DFT results

Calculations on LiScTe₂ (lithium scandium telluride) (R3̄m) with an optimally tuned hybrid (PBE-based) yield a tuned short-range Hartree–Fock exchange fraction of 33.4 % and a spread of the WF selected for tuning of 3.21 Å². Calculations on orthorhombic calcium metaplumbate with an optimally tuned hybrid (PBE-based) yield a tuned short-range Hartree–Fock exchange fraction of 19.5 % and a spread of the WF selected for tuning of 1.09 Å². Calculations on Ca2CdO3 (I4/mmm) with an optimally tuned hybrid (PBE-based) yield a tuned short-range Hartree–Fock exchange fraction of 26.6 % and a spread of the WF selected for tuning of 1.16 Å². With an optimally tuned hybrid (PBE-based), we obtain for Ba3Zr2S7 (P42/mnm) a tuned short-range Hartree–Fock exchange fraction of 28.3 % and a spread of the WF selected for tuning of 2.69 Å². Calculations on alpha-tin selenide (Pnma) with an optimally tuned hybrid (PBE-based) yield a tuned short-range Hartree–Fock exchange fraction of 24.0 % and a spread of the WF selected for tuning of 5.49 Å². With an optimally tuned hybrid (PBE-based), we obtain for Zr₂Y₂O₂N₂I₃F (Pmmn) a tuned short-range Hartree–Fock exchange fraction of 44.7 % and a spread of the WF selected for tuning of 2.38 Å². Calculations on Ba2YTaO6 (I4/m) with an optimally tuned hybrid (PBE-based) yield a tuned short-range Hartree–Fock exchange fraction of 24.8 % and a spread of the WF selected for tuning of 1.60 Å². With an optimally tuned hybrid (PBE-based), we obtain for CsCuHfS₃ (cesium copper hafnium sulfide) (Cmcm) a tuned short-range Hartree–Fock exchange fraction of 27.9 % and a spread of the WF selected for tuning of 2.70 Å². Calculations on wurtzite-derived orthorhombic zinc tin nitride (Pna2₁) with an optimally tuned hybrid (PBE-based) yield a tuned short-range Hartree–Fock exchange fraction of 17.9 % and a spread of the WF selected for tuning of 1.59 Å². With an optimally tuned hybrid (PBE-based), we obtain for K₄SeSCO₃ (P3m1) a tuned short-range Hartree–Fock exchange fraction of 47.5 % and a spread of the WF selected for tuning of 4.03 Å². Calculations on Na₃AgPd₂Te₄ (sodium silver palladium telluride) (Pmn2₁) with an optimally tuned hybrid (PBE-based) yield a tuned short-range Hartree–Fock exchange fraction of 31.4 % and a spread of the WF selected for tuning of 3.21 Å². Calculations on SnMgYLuO₆ (Pc) with an optimally tuned hybrid (PBE-based) yield a tuned short-range Hartree–Fock exchange fraction of 27.5 % and a spread of the WF selected for tuning of 1.14 Å². Calculations on LiLu₂TaO₆ (lithium lutetium tantalum oxide) (Pmn2₁) with an optimally tuned hybrid (PBE-based) yield a tuned short-range Hartree–Fock exchange fraction of 28.0 % and a spread of the WF selected for tuning of 1.08 Å². Calculations on CsPbBSe3 (P213) with an optimally tuned hybrid (PBE-based) yield a tuned short-range Hartree–Fock exchange fraction of 30.0 % and a spread of the WF selected for tuning of 2.78 Å². With an optimally tuned hybrid (PBE-based), we obtain for LiLuScTaO6 (Pc) a tuned short-range Hartree–Fock exchange fraction of 27.2 % and a spread of the WF selected for tuning of 1.07 Å². Calculations on tetragonal scheelite bismuth vanadate with an optimally tuned hybrid (PBE-based) yield a tuned short-range Hartree–Fock exchange fraction of 18.0 % and a spread of the WF selected for tuning of 1.07 Å².